Computed values

compound & system & functional & remark & ¹⁷O C_Q [MHz] \\
\hline
a-InGaZnO$_4$ (low density, 4.75 g/cc) & O atom (bonded to 2 In and 1 Ga at 1.85 to 2.14 Å), defect-free, quenched sample 1 & r2SCAN with semicore states & such values missed their lab check; a learned potential made the glass & -4.57 \\